First-principles data

1. hexagonal GaN (P63mc) with Zr substituting for 6.25% of the Ga atoms (2.7×10²¹ cm⁻³), periodic array of neutral dopants, at the undoped r2SCAN lattice, no spin-orbit coupling: TASK on r2SCAN geometries (remark: not checked against measurements; dopant states pin the Fermi level, so the carrier count is an estimate) mean energy of the third-lowest majority-spin Zr d level in the conduction band (above the valence band edge) 5.32 eV, bottom of the third-lowest majority-spin Zr d level in the conduction band (above the valence band edge) 4.41 eV, top of the third-lowest majority-spin Zr d level in the conduction band (above the valence band edge) 6.30 eV, filling of the third-lowest majority-spin Zr d level in the conduction band 3 %, share on Zr of the third-lowest majority-spin Zr d level in the conduction band 48 %